First-principles data

Compound  Space group  Case  Method  Remark  D(E) averaged from about 0.2 eV below to about 0.2 eV above E_F [states/eV per atom]
Hf2PdNi3Al2  P-4m2  -  r²SCAN-L  -  0.671
TaNiGa  P-62m  -  HSE06  -  0.243
NbSi2  Cmcm  -  PBEsol  -  0.424
PdIn2SnBi  P3m1  on the lattice of CuIn2SnBi  HSE06  doubtful: a control may not isolate what it is meant to, or may not be quite as described  0.416